| crystal | system | functional | quadrupolar coupling constant CQ of ¹¹⁵In [MHz] | atomic spin population (Voronoi partitioning) [electrons] |
|---|---|---|---|---|
| bixbyite indium oxide | tin–nitrogen defect pair (Sn_In–N_O), charge +1, spin 1/2, on the In site with 6 O at a mean 2.18 Å, about C1 symmetry, nucleus: In with 5 O at 2.09 to 2.24 Å and 1 N at 2.51 Å, 2.51 Å from the atom with the most spin | r2SCAN on HSE06 geometries | -146 | 0.011 |